Computed values

Compound  Symmetry  System  Method  Remark  Result
Mg3Sc2Ru  P4/mmm, No. 123  substitutional Li on the Mg site (next to 12 Mg), on 1 of 27 sublattice sites  HSE06  -  substitution energy -0.1 eV
CaMg2Cu4(100)  I4/mcm, No. 140  d_slab = 7.7 Å  HISS  -  computed VBM–CBM gap 0.0 eV
Rb2HgGeSe4  -  thin (001)-oriented layer, ~14 Å thick, indexed on the ordered crystal's axes  r2SCAN  -  vacuum work function 5.4 eV
ordered In0.5Ga0.125Al0.375Sb  Fmm2, No. 42  -  r2SCAN+D3(BJ)  -  computed max. energy gap near EF 0.682 eV; computed E_gap (HOMO-LUMO) 0.682 eV
BaSn2O3(001)  Imma, No. 74  d_slab = 10.3 Å  HSE12  -  electron affinity 2.8 eV
Mg2La8In(001)  C2/m, No. 12  d_slab = 15.2 Å  r2SCAN  -  vacuum work function 3.0 eV
YbCuAl2  C2/m, No. 12  -  r2SCAN  -  lattice parameter along the a axis 9.375 Å; cell length b 5.414 Å; lattice constant c 8.944 Å
Ca2SnTe3  Immm, No. 71  -  PBEsol  -  bulk modulus K 42 GPa
KMg3ZnBi3  R3m, No. 160  -  PET-OMat-S (machine-learned potential)  -  θD^el 147.4 K
Sr3Cu2Ga7  C2/m, No. 12  -  r2SCAN  -  electronic DOS in a window of about ±0.4 eV centered on the Fermi energy 0.373 states/eV per atom
CaLaPTe  R3m  neutral La vacancy, 28-atom cell  LDA  -  computed max. energy gap near EF 0.621 eV; computed E_gap (HOMO-LUMO) 0.000 eV
Y2Ni2Ga  Immm, No. 71  -  HSE12s  -  computed VBM–CBM gap 0.0 eV
ordered PbS0.5Se0.5  P4/mmm, No. 123  neutral S vacancy, 32-atom supercell, referenced to the pure elements  r2SCAN  -  formation enthalpy 2.3 eV
tetragonal SiS2  I-42d  Fe substituting for Si, 6.25% Fe  vdW-DF2  doubtful  computed max. energy gap near EF 1.695 eV
ordered Ta0.5Nb0.5As0.5P0.5  P1, No. 1  neutral P vacancy (site 1 of 2), 24-atom simulation cell  r2SCAN  -  electronic DOS in a window of about ±0.4 eV centered on the Fermi energy 0.369 states/eV per atom
ScBr2I  C2/m, No. 12  substitutional Zr on the Sc site, on 1 of 8 sublattice sites  TM  doubtful: it includes the strain energy of another functional's geometry  substitution energy 1.7 eV